HSE06@PBE gives MgCdZn₂O₄ [P3m1] (uniaxial [112̄0] strain of +1%) a calculated band gap of 1.9 eV.
GLLB-SC gives PbCd₂SSe₂ [P3̄m1] (under biaxial strain of +1.2% in the (0001) plane) a calculated lowest direct band-gap energy E_dir of 1.390 eV.
r²SCAN+rVV10 predicts that NaGe₅ [P4̄2₁m] (under uniaxial strain of +2% in the [110] direction, other dimensions fixed) has a DOS within ~0.4 eV of EF of 0.188 states/eV per atom.
PBE gives ordered Mg₀.₅Zn₀.₅Se [Cm] (uniaxial [001] strain of +2.4%) a direction-averaged hole mass mh (harmonic mean) of 0.373 m_0, an energy difference ΔE with respect to the unstrained lattice of 2.232 meV atom⁻¹ and a uniaxial stress (tension positive) of 1.313 GPa.
SevenNet-0 (machine-learned potential) predicts that ScTaO4 [Pc] has a lowest zone-center optical phonon frequency (negative if imaginary) of 105.7 cm-1.
r²SCAN gives Hg₂Mn₄Se₅Te [P3m1] a DOS within ~0.4 eV of EF of 0.029 states/eV per atom, a spin polarisation in the vicinity of the Fermi level of 32.13 % and a highest spin magnetic moment among all atomic sites of 4.497 μ_B.
PBE+D3(BJ) gives BiSb3Te6 [R3m] (+0.5% biaxial strain in the (0001) plane) a strain component in the direction normal to (0001) of -0.529 %.
PBE+U gives Co4Pb2O9F2 [C2/m] a formation energy from the elements of -1.3 eV atom⁻¹.
RPBE gives a two-dimensional crystal of Sc₂SeTe₂ an ionization energy of 5.2 eV.
LDA gives CuAu-type In₀.₅Ga₀.₅As (under 3 GPa) (remark: doubtful: the gap is so narrow that the bands may be crossed or inverted) a calculated band gap of 0.0 eV. In experiments on In0.5Ga0.5As (alloy), the band gap is 0.8 eV (polycrystal, 100 K, direct, n = 5e16 to 2.5e18 cm-3, photoconductivity).
PBE predicts that HgSe [P6₃/mmc] (remark: doubtful: it includes the strain energy of another functional's geometry) has an energy difference ΔE with respect to the zincblende phase of 223.6 meV atom⁻¹.
PBE predicts that Pb2HfTiO6 [P4/mmm] (remark: doubtful) has an effective mass of electrons of 0.76 m_0.